| Crystal | Space group | System | Theory | Remark | Result |
|---|---|---|---|---|---|
| Ru (ruthenium) | P63/mmc, No. 194 | decohesion at a (0001) layer of hafnium atoms substituting for ruthenium, 3.95 Hf per nm² or 1 per 4 primitive cells of the plane, neutral cell, cut between atomic planes 2.13 Å apart | r2SCAN+rVV10 on r2SCAN geometries | not checked against measurements | relaxed work of separation W_sep (both surfaces combined) 6.08 J/m² |
| wurtzite aluminum nitride | - | yttrium incorporated on the aluminum sublattice neighboring zinc incorporated on the aluminum sublattice, charge 0, spin 1/2, about Cs symmetry, nucleus: N with 2 Al at 1.86 to 1.87 Å, 1 Zn at 2.07 Å and 1 Y at 2.17 Å, with the most spin | HSE06 | - | smallest-magnitude principal value of the ¹⁴N hyperfine tensor -6.43 MHz; ¹⁴N principal hyperfine coupling constant (middle by magnitude) -6.85 MHz; A(¹⁴N) principal value (largest in magnitude) 83.5 MHz; core polarisation term of the ¹⁴N isotropic HFCC -30.0 MHz |
| gaseous RuH(CO)2 | - | name: dicarbonylhydridoruthenium | binary-encounter-Bethe (BEB) theory on G0W0 levels//ωB97X-D3(BJ) | not checked against measurements | peak electron-impact TICS 13.5 Å²; incident electron energy at maximum ionization cross section 80 eV |
| Al (aluminum) | Fm-3m, No. 225 | interstitial O paired with F sitting off-centre in the Al vacancy, 108-site supercell, 3.21 Å apart, sharing no host neighbours, F beside 3 Al, O beside 3 Al | RPBE on rescaled r2SCAN geometries | not checked against measurements; may include binding to the vacancy beside F; the interaction reaches far, so further shells and periodic images may matter | binding energy Eb (positive values indicate an attractive interaction) 0.225 eV |
| gaseous Ni(OH)(dmap) | - | name: (1-dimethylamino-2-propoxo)(hydroxo)nickel | ωB97M-V//ωB97X-D3(BJ) | - | ΔE for anion relaxation from the neutral equilibrium structure -0.25 eV |
| amorphous InGaZnO4 of low density (5.24 g/cm³) | - | O vacancy with one H 2.5 Å away (charge 0; as H on metal; the missing O was bonded to 1 Ga and 2 Zn; the metals nearest to the vacant site are Ga at 1.7 Å, Zn at 1.8 Å, Zn at 2.2 Å, Ga at 3.5 Å and Zn at 3.6 Å) | HSE06 | not checked against measurements; a learned potential made the glass | energy with respect to the mean of the two adjacent charge states (positive means this state is never stable) 1.06 eV |
| amorphous SiO2 with 4.1 OH per nm² | - | band of the bend of OH bonded to Si (mixed with the motion of the slab's own bonds; Si-O stretch of OH bonded to Si; the 2nd highest in wavenumber of 3 such; one mode per cell) at the reacting site before the step O-H* + SiMe3(OEt) → O-SiMe2(OEt)* + CH4, 1.5 nm² cell | r2SCAN+rVV10 | one small patch, and a learned potential made the glass; less sure, as it couples to atoms that were held | weight of the assigned motion in the band 59 % |
| W(110), with half a layer of O in threefold hollows (2×1) | - | Ti atom (in Cl3Ti; bonded to 3 Cl, and to 2 O of the surface) of the adsorbed product of the step TiCl4 → TiCl3* + Cl*, coverage 0.88 per nm² | r2SCAN on r2SCAN+rVV10 geometries | the product may have lower forms | net Bader charge of the titanium atom in the ground state 1.92 e; q_Bader(Ti) with the core hole (hole charge included) 1.55 e; adsorbate's uptake of Bader electrons in response to core ionisation (overstates the charge transfer) 1.24 |
| aqueous reaction of HF with B(OH)2-OSi(OH)3 (a model cluster for borosilicate glass) that breaks the B–O bond | - | 4 further explicit waters, etchant at 1 mol/L, associative path | ωB97M-V/C-PCM//B3LYP-D4 | this method missed its lab check | ΔG(separated reactants → product complex) at 25 °C 20.7 kJ/mol |
| an N dangling bond (backed by two Si) near the interface of Si3N4 on GaN(1-100) | - | 3.4 Å into the amorphous Si3N4 from interface 2 | TASK | one site in one model; the same calculation in HSE06 missed its lab check | U_eff = E(q+1) + E(q−1) − 2E(q) at q = 0 0.46 eV |
| amorphous indium gallium oxide with an atomic In:Ga ratio of 1:1 | - | In atom (with a share of the trapped electrons; neighbours O at 2.11, 2.18, 2.22 and 2.32 Å; nearest metal In at 2.96 Å; 2.6 Å from the defect) at interstitial H (charge -1; as a hydroxyl; nearest metals Ga at 2.4 Å, In at 2.5 Å, In at 2.6 Å, Ga at 3.1 Å and In at 3.2 Å) | HSE06 on r2SCAN geometries | such values missed their lab check, which had only other elements; a learned potential made the glass; metals trap two of the electrons, and in HSE06 such forms are almost never as stable as charge +1; includes a lasting rearrangement of the glass; the sign means little, as η is near 1 | ¹¹⁵In nuclear quadrupole coupling constant (C_Q) -149 MHz; electric-field-gradient (EFG) asymmetry η 0.92 |
| C diffusion along the coincidence interface of Mo(001) with TiN(001) | - | matched at 8:9 surface cells, rotated by 45°, TiN strained by -0.7% and -0.7% | PBEsol | the same calculation in r2SCAN missed its lab check; an idealized interface | energy change on segregation from the lowest-energy site in bulk Mo (negative if energetically favourable) -2.29 eV |
| rutile tin dioxide | P42/mnm, No. 136 | nitrogen incorporated on the oxygen sublattice neighboring zinc incorporated on the tin sublattice, charge -2, spin 1/2, about C2v symmetry, nucleus: N with 1 Zn at 2.06 Å and 2 Sn at 2.08 Å, part of the defect and with the most spin | r2SCAN on HSE06 geometries | - | e²Qq/h (¹⁴N) 4.21 MHz; spin-up minus spin-down electron count in the atom's Voronoi cell 0.930 electrons |
| uncovered (111) face of rhodium | - | band of the antisymmetric In-C stretch of CH3 bonded to In (one mode per cell) at the reacting site after the step InMe3 → InMe2* + Me*, 1.0 nm² cell | rev-vdW-DF2 | not checked against measurements; the product may have lower forms | integrated IR absorption intensity per cell, polarised along the surface normal 0.8 km/mol |
| otherwise hydrogen-passivated Si0.5Ge0.5(001)-2×1 surface | - | band of the Si-Ge stretch of GeH3 bonded to Si (mixed with the motion of the slab's own bonds; 2 modes per cell) at the reacting site after the step Ge2H6(g) → GeH3* + GeH3* (at the two atoms of one dimer (bare Si and bare Si)), 2.5 nm² cell | r2SCAN+rVV10 | the product may have lower forms | average bond length for the stretching mode 2.373 Å; Cartesian spring constant between the bonded atoms along the internuclear axis 8.6 eV/Å²; weight of the assigned motion in the band 56 % |
| amorphous indium gallium oxide with an atomic In:Ga ratio of 3:1 | - | O atom (neighbours Ga at 1.89 Å (which has 4 O), Ga at 1.93 Å (4 O), In at 2.30 Å (6 O), In at 2.32 Å (5 O)), defect-free, quenched sample 6, 1 eV broadening, energy scale calibrated to ZnO's measured peak | r2SCAN with a full core hole | not checked against measurements; a learned potential made the glass | O K-edge σ_abs at peak 1 of 3 1.31 Mb; σ_peak (O K-edge, 2nd of 3 peaks) 1.07 Mb; peak absorption cross section σ_peak at the oxygen K edge (3rd peak out of 3) 0.28 Mb |